Compound; Case; Functional; Remark; Result
gaseous InMe(OSiH3); name: methyl(siloxo)indium; binary-encounter-Bethe (BEB) theory on G0W0 levels//ωB97X-D3(BJ); this method missed its lab check; peak total electron-impact ionization cross section 13.8 Å²
gaseous NbCl4(SMe); name: tetrachloro(methanethiolato)niobium; binary-encounter-Bethe (BEB) theory on G0W0 levels//ωB97X-D3(BJ); not checked against measurements; "peak total electron-impact ionization cross section 25.4 Å²; electron energy at the peak of the ionization cross section 68 eV"
gaseous InF3(CO); name: carbonyltrifluoroindium; binary-encounter-Bethe (BEB) theory on Hartree-Fock orbitals with an ωB97M-V threshold; this method missed its lab check; peak total electron-impact ionization cross section 8.77 Å²
gaseous GeCl(NH2)2; name: diamidochlorogermanium; binary-encounter-Bethe (BEB) theory on Hartree-Fock orbitals with an ωB97M-V threshold; this method missed its lab check; peak total electron-impact ionization cross section 11.3 Å²
gaseous N2H; name: diazenyl radical; binary-encounter-Bethe (BEB) theory on G0W0 levels//ωB97X-D3(BJ); this method missed its lab check; peak total electron-impact ionization cross section 3.70 Å²
gaseous InMe2; name: dimethylindium; binary-encounter-Bethe (BEB) theory on G0W0 levels//ωB97X-D3(BJ); this method missed its lab check; peak total electron-impact ionization cross section 11.7 Å²
gaseous SiF3(OMe); name: trifluoro(methoxy)silane; binary-encounter-Bethe (BEB) theory on Hartree-Fock orbitals with an ωB97M-V threshold; this method missed its lab check; peak total electron-impact ionization cross section 8.54 Å²
gaseous Se(OH)(OMe); name: hydroxo(methoxo)selenium; binary-encounter-Bethe (BEB) theory on G0W0 levels//ωB97X-D3(BJ); this method missed its lab check; peak total electron-impact ionization cross section 10.9 Å²
gaseous PtBr(CO); name: bromo(carbonyl)platinum; binary-encounter-Bethe (BEB) theory on G0W0 levels//ωB97X-D3(BJ); not checked against measurements; "peak total electron-impact ionization cross section 13.8 Å²; electron energy at the peak of the ionization cross section 72 eV"
gaseous InMeBr2; name: dibromo(methyl)indium; binary-encounter-Bethe (BEB) theory on G0W0 levels//ωB97X-D3(BJ); this method missed its lab check; peak total electron-impact ionization cross section 15.8 Å²
gaseous AlH3(NEtMe2); name: (ethyldimethylamine)trihydridoaluminium (DMEAA); binary-encounter-Bethe (BEB) theory on G0W0 levels//ωB97X-D3(BJ); this method missed its lab check; peak total electron-impact ionization cross section 18.3 Å²
gaseous GeCl3(hfac); name: trichloro(hexafluoroacetylacetonato)germane; binary-encounter-Bethe (BEB) theory on G0W0 levels//ωB97X-D3(BJ); this method missed its lab check; peak total electron-impact ionization cross section 29.3 Å²